Calculated properties

PBEsol, harmonic gives the Li-Hf-Pd-Sn compound Li₄Hf₁₆Pd₁₇Sn₁₇ (I-4) (element: Sn) a root-mean-square displacement of Sn along one axis at 298 K by PBEsol of 0.070 Å.